compound; symmetry; case; method; surface energy per unit area [J/m²]
CuGeNO; Pmc2_1, No. 26; (110) surface plane, 8.4 Å film; r2SCAN; 1.4
Ge4NiPt2; R-3m, No. 166; (11-20) surface plane, 5.9 Å film; r2SCAN; 1.0